Task: estimate the PBEsol result for Hf<sub>2</sub>ZrTiS<sub>8</sub> (I-42m).
Answer: ΔE<sub>f</sub> -1.31 eV atom⁻¹

Task: estimate the WC result for ordered Zr<sub>0.5</sub>Hf<sub>0.5</sub>Si (P2<sub>1</sub>/m).
Answer: ΔE<sub>f</sub> -0.96 eV atom⁻¹